First-principles data

DFT-PBEsol predicts that a Co₂NbTa(010) slab (P2₁/m) (5.9 Å film) has a density of states within about 0.2 eV of the Fermi energy of 1.111 states/eV per atom.
DFT-PBEsol gives a V₂W₇(10-10) slab (P-3m1) (3.8 Å film) (remark: doubtful) a density of states within about 0.2 eV of the Fermi energy of 1.028 states/eV per atom.
DFT (r2SCAN) predicts that a thin (11-20)-oriented layer of GaNTi₆ (about 12 Å thick (on the ordered crystal's own axes), with Hf for the outermost Ti) has a density of states within about 0.2 eV of the Fermi energy of 1.035 states/eV per atom.
r2SCAN+rVV10 gives the (100) surface of ZrPd2Cu (Pmmn) (9.1 Å film) a density of states within about 0.2 eV of the Fermi energy of 0.518 states/eV per atom.
DFT (r2SCAN) predicts that an AlCu₄Zn(010) slab (C2/m) (7.0 Å film) (remark: doubtful) has a density of states within about 0.2 eV of the Fermi energy of 0.354 states/eV per atom.
MS-B86bl predicts that Ni₂SnY₂ (P4/mbm) has a density of states within about 0.2 eV of the Fermi energy of 0.606 states/eV per atom.
DFT-PBEsol gives the (110) surface of Hf5MnFe4 (P4/mmm) (4.4 Å film) a density of states within about 0.2 eV of the Fermi energy of 1.484 states/eV per atom, a spin polarisation near the Fermi level of -51.31 % and a highest spin moment of any atom of 2.280 μ_B.
rev-vdW-DF2 predicts that a nanosheet of CuO₂ (R-3m) (4 layers) has a density of states within about 0.2 eV of the Fermi energy of 1.077 states/eV per atom.
hybrid DFT (HSE06) gives a PtTi₂(100) slab (I4/mmm) (7.8 Å film) a density of states within about 0.2 eV of the Fermi energy of 0.673 states/eV per atom.
DFT-PBEsol predicts that the (110) surface of Sc4RhGa3 (P4/mmm) (4.7 Å film) has a density of states within about 0.2 eV of the Fermi energy of 1.065 states/eV per atom.
DFT (LDA) gives In₅NiRh₄ (P4/mmm) a density of states within about 0.2 eV of the Fermi energy of 0.466 states/eV per atom.
DFT-PBEsol gives a C₂N₃Ti₃Zr₂(100) slab (C2/m) (9.0 Å film) a density of states within about 0.2 eV of the Fermi energy of 0.419 states/eV per atom.